CH3OSCl (P2_1/c) | r2SCAN+rVV10 | average partial charge on carbon by Bader partitioning -0.22 e | average partial charge on hydrogen by Bader partitioning 0.11 e | average partial charge on oxygen by Bader partitioning -1.29 e | average partial charge on sulfur by Bader partitioning 1.52 e | average partial charge on chlorine by Bader partitioning -0.34 e
Li3YbSb2 (P-3m1) | DFT-r2SCAN | average partial charge on lithium by Bader partitioning 0.86 e | average partial charge on ytterbium by Bader partitioning 1.50 e | average partial charge on antimony by Bader partitioning -2.04 e
YCoZn (Pnma) | DFT-r2SCAN | average partial charge on yttrium by Bader partitioning 1.53 e | average partial charge on cobalt by Bader partitioning -1.03 e | average partial charge on zinc by Bader partitioning -0.50 e
LaAgZnF6 (P4_2nm) | DFT-r2SCAN | average partial charge on silver by Bader partitioning 0.79 e | average partial charge on lanthanum by Bader partitioning 2.36 e | average partial charge on zinc by Bader partitioning 1.53 e | average partial charge on fluorine by Bader partitioning -0.78 e
Gd3Pt2In3 (P-62m) | DFT-r2SCAN | average partial charge on gadolinium by Bader partitioning 1.53 e | average partial charge on platinum by Bader partitioning -1.67 e | average partial charge on indium by Bader partitioning -0.42 e
Ag2Au6Sn (C2/m) | DFT-r2SCAN | average partial charge on silver by Bader partitioning 0.26 e | average partial charge on gold by Bader partitioning -0.23 e | average partial charge on tin by Bader partitioning 0.87 e
RbCuAuBr6 (P1) | r2SCAN+U+rVV10 | average partial charge on rubidium by Bader partitioning 0.87 e | average partial charge on copper by Bader partitioning 0.75 e | average partial charge on gold by Bader partitioning 0.54 e | average partial charge on bromine by Bader partitioning -0.36 e
MnFeSi2 (P4/mmm) | DFT-r2SCAN | average partial charge on manganese by Bader partitioning -0.17 e | average partial charge on iron by Bader partitioning -0.52 e | average partial charge on silicon by Bader partitioning 0.34 e